Calculated properties

* tantalum in fcc copper at the (111)/(-1-15)[1-10] asymmetric tilt boundary (Σ = 9), Cu substitutional site, 3.4 Å off the boundary plane, 1 solute/1.00 nm²: r2SCAN (remark: this method missed its lab check) dopant or impurity segregation energy, bulk Cu substitutional site as zero (negative if trapped) -0.20 eV